{"formula": "amorphous In-Ga oxide (In:Ga = 1:1)", "case": "Ga atom (bonded to 4 O; 3.45 Å from the defect) at interstitial H (charge -1; as a hydroxyl; nearest metals Ga at 2.6 Å, In at 2.6 Å, In at 2.6 Å, Ga at 3.1 Å and In at 3.2 Å)", "xc": "r2SCAN meta-GGA", "remark": "not checked against measurements; a learned potential made the glass; it may ionize in a larger cell; metals trap two of the electrons, and in HSE06 such forms are almost never as stable as charge +1; includes a lasting rearrangement of the glass; without the cell's charged background, about 0.2 eV higher per unit of positive charge; with the core hole its sign may differ", "Ga 1s binding energy shift in the initial-state approximation, relative to the Ga mean in the pristine film [eV]": 0.32, "initial-state gallium 1s core-electron binding energy minus that of the same atom without the defect [eV]": 0.08}
{"formula": "amorphous oxide with a metal composition of In:Ga:Zn = 1:4:1", "case": "Ga atom (bonded to 5 O; 3.44 Å from the defect) at an O vacancy holding one H (charge +1; as H on metal; the missing O was bonded to 1 In and 2 Ga; nearest metals Ga at 2.1 Å, In at 2.5 Å, Ga at 2.6 Å, Ga at 3.2 Å and Ga at 3.4 Å)", "xc": "r2SCAN meta-GGA", "remark": "not checked against measurements; a learned potential made the glass; without the cell's charged background, about 0.2 eV higher per unit of positive charge; with the core hole its sign may differ", "Ga 1s binding energy shift in the initial-state approximation, relative to the Ga mean in the pristine film [eV]": -0.25, "initial-state gallium 1s core-electron binding energy minus that of the same atom without the defect [eV]": 0.10}
{"formula": "amorphous In-Ga oxide (In:Ga = 1:5)", "case": "Ga atom (bonded to 4 O; to 5 O without the defect; 2.59 Å from the defect) at an O vacancy with two H 4.2 and 7.2 Å away (charge +2; as one H on metal and a hydroxyl; the missing O was bonded to 3 Ga; the metals nearest to the vacant site are Ga at 1.9 Å, Ga at 2.2 Å, Ga at 2.3 Å, Ga at 3.0 Å and Ga at 3.0 Å)", "xc": "r2SCAN meta-GGA", "remark": "not checked against measurements; a learned potential made the glass; without the cell's charged background, about 0.2 eV higher per unit of positive charge; with the core hole its sign may differ", "Ga 1s binding energy shift in the initial-state approximation, relative to the Ga mean in the pristine film [eV]": 0.22, "initial-state gallium 1s core-electron binding energy minus that of the same atom without the defect [eV]": 0.24}
{"formula": "amorphous oxide with a metal composition of In:Ga:Zn = 3:2:1", "case": "Ga atom (bonded to 4 O; 2.92 Å from the defect) at interstitial H (charge -1; as H on metal; nearest metals Ga at 1.6 Å, Ga at 2.9 Å, In at 3.0 Å, Zn at 3.5 Å and Ga at 3.5 Å)", "xc": "r2SCAN meta-GGA", "remark": "not checked against measurements; a learned potential made the glass; usually not the lowest form at this charge; without the cell's charged background, about 0.2 eV higher per unit of positive charge; with the core hole its sign may differ", "Ga 1s binding energy shift in the initial-state approximation, relative to the Ga mean in the pristine film [eV]": -0.25, "initial-state gallium 1s core-electron binding energy minus that of the same atom without the defect [eV]": 0.02}
{"formula": "amorphous In-Ga oxide (In:Ga = 1:2)", "case": "Ga atom (bonded to 5 O; 3.73 Å from the defect) at interstitial H (charge -1; as a hydroxyl; nearest metals Ga at 2.4 Å, In at 2.6 Å, Ga at 2.7 Å, Ga at 2.8 Å and Ga at 3.1 Å)", "xc": "r2SCAN meta-GGA", "remark": "not checked against measurements; a learned potential made the glass; metals trap two of the electrons, and in HSE06 such forms are almost never as stable as charge +1; includes a lasting rearrangement of the glass; without the cell's charged background, about 0.2 eV higher per unit of positive charge; with the core hole its sign may differ", "Ga 1s binding energy shift in the initial-state approximation, relative to the Ga mean in the pristine film [eV]": -0.18, "initial-state gallium 1s core-electron binding energy minus that of the same atom without the defect [eV]": 0.08}
{"formula": "InGaZnO4 quenched into the amorphous state at 270 K ps⁻¹", "case": "Ga atom (bonded to 4 O; to 5 O without the defect; 2.70 Å from the defect) at interstitial H (charge +1; as a hydroxyl; nearest metals Zn at 2.3 Å, Zn at 2.6 Å, In at 2.7 Å, Ga at 2.7 Å and Zn at 2.7 Å)", "xc": "r2SCAN meta-GGA", "remark": "not checked against measurements; a learned potential made the glass; without the cell's charged background, about 0.2 eV higher per unit of positive charge; with the core hole its sign may differ", "Ga 1s binding energy shift in the initial-state approximation, relative to the Ga mean in the pristine film [eV]": -0.25, "initial-state gallium 1s core-electron binding energy minus that of the same atom without the defect [eV]": 0.09}
{"formula": "amorphous oxide with a metal composition of In:Ga:Zn = 2:3:1", "case": "Ga atom (bonded to 4 O; 3.38 Å from the defect) at interstitial H (charge -1; as H on metal; nearest metals Ga at 1.5 Å, Ga at 2.5 Å, Ga at 2.7 Å, In at 2.9 Å and In at 3.2 Å)", "xc": "r2SCAN meta-GGA", "remark": "not checked against measurements; a learned potential made the glass; usually not the lowest form at this charge; without the cell's charged background, about 0.2 eV higher per unit of positive charge; with the core hole its sign may differ", "Ga 1s binding energy shift in the initial-state approximation, relative to the Ga mean in the pristine film [eV]": -0.17, "initial-state gallium 1s core-electron binding energy minus that of the same atom without the defect [eV]": -0.09}
{"formula": "amorphous Ga2O3 (a-Ga2O3)", "case": "Ga atom (bonded to 4 O; 3.73 Å from the defect) at interstitial H (charge -1; as a hydroxyl; nearest metals Ga at 2.4 Å, Ga at 2.4 Å, Ga at 2.9 Å, Ga at 3.3 Å and Ga at 3.4 Å)", "xc": "r2SCAN meta-GGA", "remark": "not checked against measurements; a learned potential made the glass; metals trap two of the electrons; includes a lasting rearrangement of the glass; without the cell's charged background, about 0.2 eV higher per unit of positive charge; with the core hole its sign may differ", "Ga 1s binding energy shift in the initial-state approximation, relative to the Ga mean in the pristine film [eV]": 0.33, "initial-state gallium 1s core-electron binding energy minus that of the same atom without the defect [eV]": -0.10}